First-principles data

We ran GGA-PBEsol on the band of the O-H stretch of weakly hydrogen-bonded OH bonded to Hf and Si (one mode per cell) at the reacting site after the step Hf-O-H* + ZrCl4 → Hf-O-ZrCl3* + HCl (earlier: HfCl4 binds at O-H and loses Cl as HCl, then H2O replaces the grafted group's Cl with OH, releasing HCl (three times)) on α-cristobalite SiO2(101) with 4.9 single silanols per nm² (1.6 nm² cell) (remark: such values missed their lab check in r2SCAN+rVV10; the product may have lower forms) and found that its harmonic wavenumber is 3436 cm-1.
When an In–C defect pair (In_Si–C_Si) in diamond cubic silicon (charge -1, C3v symmetry, local vibrational mode: the highest of 2, 2-fold degenerate) is calculated with RPBE at r²SCAN's lattice, the harmonic wavenumber (64-site cell, one k-point) is 666 cm-1.